Simulation summary

Task: estimate the HISS result for Ge on Hf's site in HfZrO4 in Pc (net spin 1 μB at charge +1 and 0 μB at charge 0) (remark: the host also self-traps holes; such values missed their lab check).
Answer: vertical photoionisation energy for hole release from charge state +1 2.79 eV

Q: What does r2SCAN meta-GGA give for Si on Hf's site next to Si on Hf's site in monoclinic HfO2 in P21/c (net spin 1 μB at charge +1 and 0 μB at charge 0) (remark: the host also self-traps holes; such energies were too low in their lab check)?
A: The vertical photoionisation energy for hole release from charge state +1 is 1.76 eV.